Computed values

PBEsol run on Ba:HfO2 in the antipolar Pbca phase, 3.12 cation% Ba, with compensating V_O on 1.56% of O sites, epitaxial constraint: polar phase (001), biaxial strain +2%, orientation of lowest energy for this phase, 1 SQS, Hf31BaO63 (remark: not checked against measurements) finished: relative energy (polar Pca2_1 film = 0) = -30.6 meV per formula unit
PBEsol run on non-polar orthorhombic (Pbcn) HfO2 with Ce on 6.25% of the cation sites, clamped to the polar phase's (001) plane at -3% biaxial strain, in its own lowest orientation, one quasi-random Hf30Ce2O64 cell (remark: not checked against measurements) finished: relative energy (polar Pca2_1 film = 0) = -0.7 meV per formula unit
LDA run on polar orthorhombic (Pca21) ZrO2 with Mg on 3.12% of the cation sites and compensating vacancies on 1.56% of the O sites, clamped to the polar phase's (001) plane at +1% biaxial strain, in its own lowest orientation, one quasi-random Zr31MgO63 cell (remark: not checked against measurements) finished: relative energy (polar Pca2_1 film = 0) = -4.9 meV per formula unit
r²SCAN run on Ba:ZrO2 in the antipolar Pbca phase, 3.12 cation% Ba, with compensating V_O on 1.56% of O sites, epitaxial constraint: polar phase (111), biaxial strain +2%, orientation of lowest energy for this phase, 1 SQS, Zr31BaO63 (remark: not checked against measurements) finished: relative energy (polar Pca2_1 film = 0) = 1.9 meV per formula unit
r²SCAN run on HfO2 (T phase, P42/nmc symmetry), in-plane lattice fixed to the polar phase's (001) plane at -3% biaxial strain, most stable orientation of this phase (remark: the same calculation in r2SCAN+rVV10 missed its lab check) finished: relative energy (polar Pca2_1 film = 0) = 47.5 meV per formula unit
HSE06 on r2SCAN+rVV10 geometries run on antipolar orthorhombic (Pbca) ZrO2 with Si on 6.25% of the cation sites, clamped to the polar phase's (001) plane at -1% biaxial strain, in its own lowest orientation, one quasi-random Zr30Si2O64 cell (remark: not checked against measurements) finished: relative energy (polar Pca2_1 film = 0) = 32.4 meV per formula unit
PBEsol run on P21/c HfO2 with 3.12% of the cations replaced by Mg, charge-balanced by O vacancies at 1.56% site concentration, epitaxial constraint: polar phase (001), biaxial strain +3%, orientation of lowest energy for this phase, 1 SQS, Hf31MgO63 (remark: not checked against measurements) finished: relative energy (polar Pca2_1 film = 0) = -123.5 meV per formula unit
HSE06 on r2SCAN+rVV10 geometries run on Sc-substituted polar orthorhombic ZrO2 with Sc on 6.25% of cation sites and 1.56% of the O sites vacant to compensate it, epitaxial constraint: polar phase (001), biaxial strain +3%, orientation of lowest energy for this phase, 1 SQS, Zr30Sc2O63 (remark: not checked against measurements) finished: relative energy (polar Pca2_1 film = 0) = -24.0 meV per formula unit